{"compound": "a-Ta2O5 with an OH site density of 4.7 sites/nm²", "system": "tetraisopropoxohafnium adsorbed, 1.27 nm² cell", "method": "r2SCAN+rVV10", "remark": "one patch of a glass that a learned potential made; the adsorbed molecule has a nearly broken bond; the slab has a lower form", "minimum interatomic distance between O of the adsorbed molecule and Ta of the substrate surface [Å]": 2.01, "minimum interatomic distance between Hf of the adsorbed molecule and O of the substrate surface [Å]": 2.16, "minimum interatomic distance between O of the adsorbed molecule and H of the substrate surface [Å]": 1.97, "maximum Hf-O bond elongation upon adsorption [%]": 21, "q_Bader of the adsorbed molecule [e]": 0.19}